Simulation summary

Cs2RbSr2Br7 (cesium rubidium strontium bromide) (space group I4/mmm) by r²SCAN+rVV10 => magnitude of CQ(Rb) 1.80 MHz, maximum rubidium nuclear quadrupole resonance (NQR) frequency 0.899 MHz, principal EFG component Vzz at the Sr site -1.04 ×10²¹ V/m², (Vxx − Vyy)/Vzz at the Sr site 0.00, magnitude of CQ(Sr) 7.70 MHz, maximum strontium nuclear quadrupole resonance (NQR) frequency 1.28 MHz